{"compound": "Sn2S3", "space_group": "C2/m", "method": "r2SCAN-L", "calculated energy gap [eV]": 0.00, "experimental value": "Sn2S3 (Pnma): band gap = 1.09 eV"}
{"compound": "InSbO4", "space_group": "I41/amd", "method": "PBEsol", "mean atomic volume [Å^3/atom]": 13.6}
{"compound": "orthorhombic Al9Nb2Mo", "space_group": "Fmmm", "method": "PBEsol", "ρ(300 K) [μΩ·cm]": 92.3}
{"compound": "tetragonal AgRh2Y3", "space_group": "P4/mmm", "method": "SOGGA", "remark": "doubtful", "density of electronic states g(E) within roughly 0.2 eV on either side of the Fermi level [states/eV per atom]": 0.723}
{"compound": "monoclinic AlSrSiN3", "space_group": "P21", "method": "PBEsol", "⟨ε_∞⟩": 4.975, "long-wavelength index of refraction (isotropic average)": 2.231}
{"compound": "hexagonal SnSSe", "space_group": "P63mc", "method": "optB88-vdW", "remark": "without LO-TO splitting", "highest phonon wavenumber at q = 0 (without LO–TO splitting) [1/cm]": 300}
{"compound": "Zr2IClBr4", "space_group": "Pm", "method": "r2SCAN+D3(BJ)", "mean atomic volume [Å^3/atom]": 32.3}
{"compound": "monoclinic Ga2Na2SeTe3", "space_group": "C2", "method": "r2SCAN", "mean atomic volume [Å^3/atom]": 31.8}
{"compound": "orthorhombic Cu3SbTe2S2", "space_group": "Cmm2", "method": "HISS", "mean atomic volume [Å^3/atom]": 23.4}
{"compound": "orthorhombic Ga4HgZnAg2Y2", "space_group": "C222", "method": "PBEsol", "lowest optical-branch frequency at the BZ center (negative for an imaginary mode) [1/cm]": 42.06}
{"compound": "orthorhombic ScYB4", "space_group": "Pmma", "system": "2/2 SL", "method": "r2SCAN", "mean atomic volume [Å^3/atom]": 11.1}
{"compound": "rhombohedral AlGaNP", "space_group": "R3m", "system": "under biaxial strain of +1% in the (0001) plane", "method": "r2SCAN", "out-of-plane strain ε_⊥ for the (0001) orientation [%]": -0.428}
{"compound": "YPtP2", "space_group": "I-4m2", "method": "WC", "density of electronic states g(E) within roughly 0.2 eV on either side of the Fermi level [states/eV per atom]": 0.295, "average electron speed at the Fermi level [10⁵ m/s]": 6.702}
{"compound": "rhombohedral Ge2Sn3", "space_group": "R3m", "system": "under biaxial strain of +4.5% in the (0001) plane", "method": "LC-ωPBE", "calculated energy gap [eV]": 2.96}
{"compound": "cubic In2AuIr", "space_group": "Fm-3m", "method": "TPSS", "mean atomic volume [Å^3/atom]": 18.2}
{"compound": "rhombohedral GaNi2La", "space_group": "R-3m", "system": "fixed LaNi2Si cell", "method": "vdW-DF2", "remark": "doubtful: the average over energy may be far from the value at the Fermi level itself, and can even change the other way", "density of electronic states g(E) within roughly 0.2 eV on either side of the Fermi level [states/eV per atom]": 0.705}
{"compound": "tetragonal caesium calcium chloride", "space_group": "P4/mbm", "method": "r2SCAN", "static dielectric constant ε_0": 8.8}
{"compound": "rhombohedral Al3Sr2Ge", "space_group": "R-3m", "method": "MACE-MPA-0 (machine-learned potential)", "Hill-averaged shear modulus G_H [GPa]": 31.43, "Hill Young's modulus E_H [GPa]": 77.00, "second-order elastic constant C11 [GPa]": 92.76, "second-order elastic constant C12 [GPa]": 27.34, "second-order elastic constant C13 [GPa]": 25.74, "second-order elastic constant C33 [GPa]": 78.31}
{"compound": "In2Ga3N4Sb", "space_group": "R3m", "method": "r2SCAN", "remark": "without LO-TO splitting", "highest phonon wavenumber at q = 0 (without LO–TO splitting) [1/cm]": 709}
{"compound": "CaLaYAg", "space_group": "P4mm", "method": "r2SCAN", "mean atomic volume [Å^3/atom]": 31.5}
{"compound": "tetragonal AuNaCs2O", "space_group": "P4/mmm", "method": "PBEsol", "m_e* [mₑ]": 0.27}
{"compound": "Sr2PtRh3", "space_group": "R-3m", "method": "MACE-MPA-0 (machine-learned potential)", "second-order elastic constant C44 [GPa]": 47.03, "ν_VRH": 0.300, "longitudinal acoustic velocity (polycrystalline average) [km s⁻¹]": 4.261, "polycrystalline shear wave velocity [km s⁻¹]": 2.279, "Debye temperature from elastic constants [K]": 280.8}
{"compound": "NaCu2PSe4", "space_group": "I-42m", "method": "PBEsol", "m_h* (harmonic average over directions) [mₑ]": 0.731, "maximum zone-centre phonon frequency ω_max of the modelled cell [1/cm]": 376.7}
{"compound": "tetragonal Ga5IrLa", "space_group": "P4/mmm", "system": "fixed LaCoGa5 cell", "method": "LDA", "density of electronic states g(E) within roughly 0.2 eV on either side of the Fermi level [states/eV per atom]": 0.288}
{"compound": "cubic OsYNaH6", "space_group": "F-43m", "method": "LDA", "⟨ε_∞⟩": 5.429, "long-wavelength index of refraction (isotropic average)": 2.330, "optical birefringence (extraordinary minus ordinary)": 0.000}
{"compound": "orthorhombic IrNiRu2Sr2As4", "space_group": "C222", "system": "under biaxial strain of -3.6% in the (010) plane", "method": "r2SCAN", "lowest optical-branch frequency at the BZ center (negative for an imaginary mode) [1/cm]": 16.62}
{"compound": "rhombohedral SnPb3Se3Te", "space_group": "R3m", "system": "under biaxial strain of -3% in the (0001) plane", "method": "HSE06", "remark": "doubtful: so small a gap may close between the k-points", "calculated energy gap [eV]": 0.08}
{"compound": "rhombohedral NaBrCl2", "space_group": "R-3m", "method": "PET-MAD-S 1.6 (machine-learned potential)", "remark": "doubtful: it relaxed to a cell whose proportions differ from the given one's by over 8%", "lowest optical-branch frequency at the BZ center (negative for an imaginary mode) [1/cm]": -80.79}
{"compound": "orthorhombic barium zinc oxide", "space_group": "Cmcm", "system": "under biaxial strain of -1.5% in the (001) plane", "method": "LDA", "strain energy [meV per atom]": 5.661, "average in-plane stress (σ_xx + σ_yy)/2 (tensile > 0) [GPa]": -4.043}
{"compound": "triclinic Al2Te2ClI", "space_group": "P1", "method": "r2SCAN+D3(BJ)", "mean atomic volume [Å^3/atom]": 34.7}
{"compound": "FeB-type TiSi", "space_group": "Pnma", "system": "+1% biaxial strain in the (001) plane", "method": "r2SCAN", "density of electronic states g(E) within roughly 0.2 eV on either side of the Fermi level [states/eV per atom]": 0.278, "strain energy [meV per atom]": 2.963, "average in-plane stress (σ_xx + σ_yy)/2 (tensile > 0) [GPa]": 3.188}
{"compound": "hexagonal Be2K2PAs", "space_group": "P-6m2", "method": "PET-OMat-S (machine-learned potential)", "remark": "without LO-TO splitting", "highest phonon wavenumber at q = 0 (without LO–TO splitting) [1/cm]": 572}